{"compound": "dissociation of adsorbed HCN into adsorbed CN and H on Cu(111)", "method": "optB88-vdW//rev-vdW-DF2", "remark": "not checked against measurements", "reaction energy relative to isolated adsorbed species, without coadsorbate interactions [eV]": -0.28}
{"compound": "Si0.5Ge0.5(100)-(2×1) with its dimer atoms each bearing one F", "system": "etch step F(g) → F (on the site's own Si), with the surface's Ge-Si (the named bond) parted (the first reaction of F• near the Si-Ge dimer bond of (*Ge)2(*GeF)SiF), 1.22 nm² cell, Si site starting with one 1.59 Å bond to F and 2.38, 2.39 and 2.46 Å bonds to Ge", "method": "HSE06-D3(BJ)//r2SCAN+rVV10", "remark": "this method missed its lab check on barriers; a barrierless path may exist; a lower path may exist; another bond may react more easily; its electronic state is in doubt; one random arrangement of the alloy; semilocal DFT tends to lower or remove radicals' barriers; the etchant has already bound at the start; the saddle covers only part of the step; the saddle may be that of another motion", "reverse activation barrier, E_a,rev [eV]": 2.10}
{"compound": "Mo(110) with one threefold-site O atom per two top-layer Mo atoms (2×1 periodicity)", "system": "C atom (in C4H9S; bonded to 3 H and C) of reacted BuSH (split into C4H9S (on Mo) and H (on Mo)), surface coverage 0.89 nm⁻²", "method": "r2SCAN ΔSCF on r2SCAN+rVV10 geometries", "remark": "not checked against measurements; other products may be lower; the hole is probably overscreened in this small cell", "core-level C 1s binding-energy shift (relative to C bonded to 3 H and C in gaseous BuSH, after adding the adsorbate-free surface's work function) [eV]": -0.86, "final-state (screening) part of the C 1s shift (relative to C bonded to 3 H and C in gaseous BuSH, after adding the adsorbate-free surface's work function) [eV]": -1.39}
{"compound": "wurtzite ZnO", "space_group": "P63mc", "system": "Mg on Zn's site next to a vacancy of Zn, charge -1, spin 1/2, about Cs symmetry, nucleus: Mg with 4 O at 1.88 to 1.98 Å, part of the defect, 3.36 Å from the atom with the most spin", "method": "r2SCAN on HSE06 geometries", "remark": "the isotropic part lacks core polarization", "²⁵Mg isotropic hyperfine coupling constant [MHz]": 0.21, "b(²⁵Mg) = (A∥ − a)/2 [MHz]": -0.05}
{"compound": "polar Pca2₁ phase of HfO2 with 6.25 cat.% Al and F on 3.12% of anion sites", "system": "unstressed, a single quasi-random Hf30Al2O62F2 supercell, uniform P reversal in which polar and spacer layers trade places", "method": "HSE06 on r2SCAN+rVV10 geometries", "calculated band gap (at the transition state) [eV]": 6.64}
{"compound": "melt-quenched amorphous InGaZnO4 (quench rate 3 K/ps)", "system": "Zn atom (bonded to 4 O at 1.91 to 2.24 Å), no defects, quench #3", "method": "LAK on r2SCAN geometries", "remark": "such values missed their lab check; a learned potential made the glass; the sign means little, as η is near 1", "⁶⁷Zn quadrupole coupling constant (C_Q) [MHz]": -32.5}
{"compound": "monoclinic HfO2", "space_group": "P21/c, monoclinic", "system": "(V(O) + Mg(Hf)) complex, charge -1, spin 1/2, on the O site with 3 Hf at a mean 2.08 Å, about C1 symmetry, nucleus: O with 2 Hf at 1.98 to 2.07 Å and 1 Mg at 2.03 Å, 3.94 Å from the atom with the most spin", "method": "HSE06", "principal component of A(¹⁷O) with the smallest absolute value [MHz]": -7.57, "¹⁷O A-tensor eigenvalue of intermediate magnitude [MHz]": -7.58, "principal component of A(¹⁷O) with the largest absolute value [MHz]": -10.9, "core spin-polarisation contribution to A_iso(¹⁷O) [MHz]": 0.64}
{"compound": "Al(CH3)F* → Al(CH3)* + F* step on the Al-terminated γ-TiAl(110) slab", "method": "rev-vdW-DF2", "remark": "this method missed its lab check", "reaction barrier measured from the adsorbed reactant [eV]": 0.43}